Re at the Mo(110)/Si-terminated 3C-SiC(111) coincidence interface, one solute atom per 0.84 nm², matched at 6:5 surface cells, rotated by 19.5°, SiC strained by 2.3% and 0.2%
functional: RPBE
remark: the same calculation in r2SCAN missed its lab check; an idealized interface, with no sites tried inside the SiC
Rice-Wang strengthening energy per solute atom (positive = strengthening, negative = embrittling), solute remaining on the Mo surface: 0.06 eV